{"compound": "Au", "space_group": "Fm-3m, #225", "system": "Ir solute atom at an Au lattice site, coherent TB on (111),, relative to the bulk site", "method": "PBEsol on rescaled r2SCAN geometries (VASP)", "remark": "not checked against measurements", "site energy ΔE in a hexagonal (ABA) stacking environment, 0.0 Å from the central plane of the planar defect [eV]": 0.066, "relative energy of the site with local cubic stacking at a distance of 2.4 Å from the middle of the fault [eV]": 0.045}
{"compound": "bare Ir(111)", "system": "ordered monolayer of the amine C8H19N (R-NH2 → RNH2*, R = octyl)", "method": "optB88-vdW on rev-vdW-DF2 geometries", "remark": "not checked against measurements; a thicker slab probably binds a little more strongly; a small difference, which magnifies errors", "grafting energy per additional molecule between grafting densities of 3.93 and 4.49 nm⁻² (negative = favourable) [eV]": -0.7, "grafting energy per additional molecule between grafting densities of 4.49 and 5.24 nm⁻² (negative = favourable) [eV]": -1.5}
{"compound": "formation of MoCl₆ from MoCl₄ and Cl₂ by gas-phase oxidative addition", "method": "transition-state theory with Eckart tunneling on CCSD(T)//ωB97X-D3(BJ)", "remark": "the same calculation in ωB97M-V missed its lab check on rates; needs a change of spin, so may be far slower; may be far slower at low pressure; a path in another spin may be far faster; its basis overbinds saddles with such heavy atoms, so the barrier is probably too low", "log10 of the HPL rate coefficient (cm³ molecule⁻¹ s⁻¹) on the triplet PES at 100 °C": -26.3, "log10 of the HPL rate coefficient (cm³ molecule⁻¹ s⁻¹) on the triplet PES at 200 °C": -23.6, "log10 of the HPL rate coefficient (cm³ molecule⁻¹ s⁻¹) on the triplet PES at 300 °C": -21.7, "log10 of the HPL rate coefficient (cm³ molecule⁻¹ s⁻¹) on the triplet PES at 400 °C": -20.4}
{"compound": "monoclinic ZrO₂", "space_group": "P2₁/c, #14", "system": "Y_Zr–C_O complex, charge 0, spin 1/2, on the O site with 3 Zr at a mean 2.09 Å, about C1 symmetry, nucleus: O with 3 Zr at 2.04 to 2.15 Å, 2.74 Å from the atom with the most spin", "method": "HSE", "remark": "the sign means little, as η is near 1", "¹⁷O nuclear quadrupole coupling e²Qq/h [MHz]": 0.57, "quadrupolar asymmetry parameter ηQ": 0.92}
{"compound": "amorphous Ga₂O₃ (a-Ga₂O₃)", "system": "O atom (neighbours Ga at 1.79 Å (which has 4 O), Ga at 1.88 Å (5 O), Ga at 1.99 Å (5 O); 1.44 Å from the defect) at an O vacancy (charge +2; the missing O was bonded to 3 Ga; nearest metals Ga at 1.6 Å, Ga at 2.1 Å, Ga at 2.2 Å, Ga at 3.1 Å and Ga at 3.3 Å)", "method": "r²SCAN", "remark": "not checked against measurements; a learned potential made the glass; includes a lasting rearrangement of the glass; without the cell's charged background, about 0.2 eV higher per unit of positive charge; with the core hole its sign may differ", "initial-state O 1s binding energy relative to the average for oxygen in the defect-free film [eV]": 0.28, "defect-induced initial-state shift in the O 1s binding energy of the same atom [eV]": 0.61}
{"compound": "a-HfO₂ with 6.7 surface OH sites per nm²", "system": "band of the bend of OH bonded to two Hf (mixed with the Hf-O stretch of OH bonded to two Hf; the 4th highest in wavenumber of 4 such; one mode per cell) at the reacting site after the step O-H* + HfCl4 → O-HfCl3* + HCl, in-plane cell area of 1.2 nm²", "method": "r2SCAN+rVV10", "remark": "one small patch, and a learned potential made the glass; the product may have lower forms", "relative contribution of the named vibration to the band [%]": 67}
{"compound": "Ta₂C", "space_group": "P-3m1, #164", "system": "vacancy-assisted Cd migration, substitutional on the Ta site, paired with V_Ta", "method": "optB86b-vdW on r2SCAN geometries", "remark": "not checked against measurements; activation energies built on it missed their lab check", "Em in the (001) plane [eV]": 3.83, "upper-bound activation energy for migration in three dimensions [eV]": 6.17, "E_saddle,max (solute hops) − E_min (solute–vacancy pair) [eV]": 2.20}
{"compound": "amorphous In-Ga oxide (In:Ga = 1:2)", "system": "O atom (bonded to 3 Ga at 1.83 to 1.94 Å), defect-free, quenched sample 6", "method": "r²SCAN", "remark": "such values missed their lab check; a learned potential made the glass", "NQCC C_Q for ¹⁷O [MHz]": 6.41, "ηQ": 0.41}